## initially clean Mo(100) surface with Cl at a coverage of 2.5 × 10¹⁴ cm⁻², recoil ejection of Cl from the surface, T = 0 K, cell area A = 0.79 nm², outward recoil ⊥ surface, outermost Cl bound to 2 substrate Mo atoms
r2SCAN+rVV10 on r2SCAN geometries results
remark: the same calculation in r2SCAN missed its lab check on differences between elements' cohesive energies
frozen-atom removal energy (to take neutral Cl far away with every atom frozen): 4.84 eV

## pristine Cu(111), surface Cu atom (bonded to 9 Cu, and to N of the adsorbate; 0.2 Å above the adsorbate-free surface's top heavy atom; one of 2 alike) beside intact adsorbed SiMe(NMe2)3, surface coverage 1.14 nm⁻²
RPBE ΔSCF on r2SCAN+rVV10 geometries results
remark: its lab check passed, but had no case like this
core-level Cu 2p3/2 binding energy (from the Fermi level, calibrated to one measured line): 932.44 eV
core-level Cu 2p3/2 binding-energy shift (relative to the substrate's own line): -0.37 eV

## reaction Hf(CH3)(NH2)Cp2* → Hf(NH2)Cp2* + CH3* on Hf/N-terminated HfN(100)
rev-vdW-DF2 results
remark: this method puts whole depositions too far uphill
reaction energy (each species adsorbed separately): -0.27 eV

## Hf on In's site near the interface of amorphous HfO2 on amorphous In3GaZn2O8, 2.4 Å into the amorphous In3GaZn2O8 from interface 1, at a site bonded to 6 O, Fermi level at the VBM of amorphous In3GaZn2O8, against hcp Hf and tetragonal In
HISS results
remark: one site in one model; a hybrid's energy for a metal is a doubtful reference; not checked against measurements
formation energy (charge +1): -8.72 eV

## Ca-substituted m-phase Hf0.25Zr0.75O2 (P21/c) with a Ca cation fraction of 3.12% and a compensating O-vacancy fraction of 1.56%, zero external stress, random alloy modelled by one Zr24Hf7CaO63 SQS
DFT-LDA results
remark: not checked against measurements
energy relative to the polar Pca21 phase: -35.3 meV per formula unit

## ZrO2 [Pca2_1, orthorhombic], Ba_Zr defect
DD-RSH-CAM results
remark: this charge state isn't settled
distance from the Ba atom to its nearest neighbour, O (charge 0): 2.45 Å
displacement of the Ba atom from the lattice site (charge 0): 0.42 Å

## tin adatom on zirconium (0001)
transition-state theory on PBEsol results
remark: the same calculation in r2SCAN+rVV10 missed its lab check on barriers; only a scale, as the barrier is under 3 kT
rate per path of hopping in the easiest direction (25 °C): 2e+11 s⁻¹
rate per path of hopping in the easiest direction (100 °C): 3e+11 s⁻¹
rate per path of hopping in the easiest direction (250 °C): 4.8e+11 s⁻¹
rate per path of hopping in the easiest direction (400 °C): 6.3e+11 s⁻¹

## Mo2N [I4_1/amd, tetragonal], Na_i defect
RPBE on r2SCAN geometries results
remark: not checked against measurements; the host's order may not be its lowest; the perfect host can distort, which makes this less sure
solution energy (against bulk Na): 6.20 eV